First-principles data

amorphous HfO2 surface with an OH density of 6.7 nm⁻², (cyclopentadienyl)indium adsorbed on a full inhibitor layer of (dimethylamino)trimethylsilane (bound by SiMe3(NMe2) + H* → SiC3H9* + C2H7N; 2.5 per nm²), 1.19 nm² surface unit cell, gas-phase pressure of 10 Pa by transition-state theory on r2SCAN+rVV10 (remark: not checked against measurements; one patch of a glass that a learned potential made; with estimated vibrations) -> log10 of the equilibrium fractional coverage by the intact molecule at 250 °C, ignoring reactions -6.5
bare copper(111), reaction Ru(chd)(CO)3 → Ru(chd)(CO)2* + CO* (Ru(chd)(CO)3 = tricarbonyl(1,3-cyclohexadiene)ruthenium) at a full inhibitor layer of acetic acid (bound by AcOH → C2H3O2* + ½ H2; 6.7 per nm²), less one molecule per cell,, 1.48 nm² surface unit cell, gas-phase pressure of 10 Pa by transition-state theory on rev-vdW-DF2//r2SCAN+rVV10 (remark: not checked against measurements; an unconfirmed saddle; with estimated vibrations) -> Arrhenius activation energy for reaction from the adsorbed state (250 °C) 1.75 eV, log10 of the first-order rate constant for reaction of the adsorbed species, in s⁻¹, at 250 °C -4.3, log10 of the reverse rate constant in s⁻¹ at 250 °C 5.5, log₁₀ of the forward reaction rate per surface site (s⁻¹) at 250 °C, back reaction ignored -14.1
bare tungsten(110), reaction Ta(NtBu)(NMe2)3 → Ta(NtBu)(NMe2)2* + NMe2* (Ta(NtBu)(NMe2)3 = (tert-butylimido)tris(dimethylamido)tantalum) at a full inhibitor layer of aniline (bound by aniline → C6H6N* + ½ H2; 2.7 per nm²), 1.48 nm² surface unit cell, gas-phase pressure of 10 Pa by transition-state theory on rev-vdW-DF2//r2SCAN+rVV10 (remark: not checked against measurements; the inhibitors move aside, over an unknown barrier; with estimated vibrations) -> log10 of the first-order rate constant for reaction of the adsorbed species, in s⁻¹, at 250 °C -5.5
α-cristobalite SiO2(101) (Si-H coverage 4.9 nm⁻²), reaction Si-H* + RuO4 → Si-(RuO4·H)*, A = 1.63 nm² per cell by r2SCAN+rVV10 (remark: not checked against measurements) -> E(adsorbed products) − E(separated reactants) -3.21 eV
bare TiN(100), (cyclopentadienyl)tris(dimethylamido)zirconium adsorbed on a full inhibitor layer of aniline (bound by aniline → C6H6N* + ½ H2; 4.5 per nm²), less one molecule per cell,, 1.78 nm² cell by rev-vdW-DF2//r2SCAN+rVV10 (remark: not checked against measurements) -> E_ads of the molecule (negative = bound) -0.71 eV
bare Ru(0001), bis(acetylacetonato)dicarbonylruthenium adsorbed on a full inhibitor layer of bis(dimethylamino)dimethylsilane (bound by SiMe2(NMe2)2 → SiC6H17N2* + ½ H2; 1.9 per nm²), 1.57 nm² cell by rev-vdW-DF2//r2SCAN+rVV10 (remark: not checked against measurements) -> E_ads of the molecule (negative = bound) -0.62 eV